DFT results

SnBiS [C2/m, #12] by TM → electronic density of states near the Fermi level (within about 0.2 eV) 0.233 states/eV per atom